| Formula | Space group | measured | Method | Calculated band gap [eV] |
|---|---|---|---|---|
| CBTSe (BaCu$_2$SnSe$_4$) | P3$_1$21 | BaCu2SnSe4 (orthorhombic, Ama2): band gap = 1.72 eV | an optimally tuned hybrid with spin-orbit coupling | 1.42 |
| Mg2SeS | P-4m2 | - | TASK | 4.96 |
| Al$_{10}$CdO$_{16}$ | R3m | - | HSE06 | 5.63 |
| Ga$_2$MgN$_4$Si | I-42m | - | HSE06 | 4.22 |